Compound, Space group, Functional, "E_mix (ref. SnGe5Se3Te3 and SnGe5Se3S3, both Cm) [meV/atom]"
SnGe5Se3TeS2, No. 8, DFT-PBEsol, 5.737